{"formula": "NiIr₂Se₄", "sg": "#12", "case": "-0.8% uniaxial strain along [001]", "xc": "r2SCAN", "V/N [A^3/atom]": 18.2}
{"formula": "Sc₅Sb", "sg": "#65", "xc": "PBEsol", "V/N [A^3/atom]": 22.4}
{"formula": "Y₄SnPTe₂", "sg": "#74", "xc": "BEEF-vdW", "V/N [A^3/atom]": 28.3}
{"formula": "ordered Mg₀.₂Hg₀.₈Se₀.₄Te₀.₆", "sg": "#119", "xc": "PBEsol", "V/N [A^3/atom]": 32.1}